DFT results

LiY₂S₃ (lithium yttrium sulfide) (C2/m), (131) surface | r2SCAN | γ_surf 0.58 J/m^2
LiLu₂O₂(BO₃) (Pbam), (201) surface | r2SCAN | γ_surf 0.90 J/m^2
Pb₂SnGeTe₄ (Cm), (201) surface | r2SCAN | γ_surf 0.24 J/m^2
Nd3MoCr2B12 (C2/m), (223) surface | r2SCAN | γ_surf 2.34 J/m^2
CaCd2(O2)3 (Pbca), (010) surface | r2SCAN | γ_surf 0.69 J/m^2
In₂Ta₄O₁₁ (indium tantalum oxide) (R3̄c), (112̄6) surface | r2SCAN | γ_surf 0.81 J/m^2
Ba₄ScO₄ (barium scandium oxide) (I4/m), (211) surface | PBEsol | γ_surf 0.38 J/m^2
HfZnGa2 (P4/mmm), (111) surface | r2SCAN | γ_surf 1.23 J/m^2
Ag₃SnGe₃SiP₆ (I222), (211) surface | r2SCAN+rVV10 (remark: may be polar) | γ_surf 1.02 J/m^2
trimagnesium dinitride (R3m), (011̄2) surface | r2SCAN (remark: may be polar) | γ_surf 1.41 J/m^2
Ca₅SnGeTe₃ (Amm2), (001) surface | r2SCAN | γ_surf 0.32 J/m^2
CdIr₃O₈ (cadmium iridium oxide) (Cmmm), (100) surface | r2SCAN | γ_surf 0.97 J/m^2
Sc₃BiN (scandium bismuth nitride) (Pm3̄m), (310) surface | r2SCAN | γ_surf 0.97 J/m^2
CsW₂(NO₂)F₁₄ (Pa3̄), (111) surface | r2SCAN+rVV10 (remark: perhaps lowered by a distortion) | γ_surf 0.17 J/m^2
cubic perovskite strontium metagermanate, (110) surface | r2SCAN | γ_surf 1.28 J/m^2
CsLaTe2 (R-3m), (10-17) surface | r2SCAN+rVV10 | γ_surf 0.40 J/m^2